DFT results

Fe4Pd3Pt2 [Imm2] by MACE-MPA-0 (machine-learned potential) -> volume 14.3 Å^3/atom
CuO$_{2}$Zn [Pmmn, orthorhombic] by DFT (LDA) (remark: doubtful: it includes the strain energy of another functional's geometry) -> ΔE$_{f}$ -1.06 eV per atom
ludlockite As$_{10}$Fe$_{4}$O$_{22}$Pb, +1% (001) biaxial strain, out-of-plane dimension fixed by rVV10 (remark: not the ground state) -> maximum spin magnetic moment on a single atom 3.924 Bohr magnetons, E$_{strain}$ 0.712 meV atom⁻¹, ⟨σ$_{∥}$⟩ (tension positive) 0.737 GPa
brookite O$_{2}$Ti [Pbca, orthorhombic], +1.5% [100] uniaxial strain by GFN1-xTB (tight binding) -> direction-averaged hole mass m$_{h}$ (harmonic mean) 3.255 m0, E$_{strain}$ 0.995 meV atom⁻¹, σ (uniaxial, tension positive) 2.174 GPa [experiment: unstrained O2Ti (anatase, I41/amd): hole mass = 0.8 m_e]